DFT results

Tl2HfTe3O12 in R-3m by r2SCAN => field gradient Vzz (Te) -17.0 ×10²¹ V/m², field gradient's asymmetry (Te) 0.31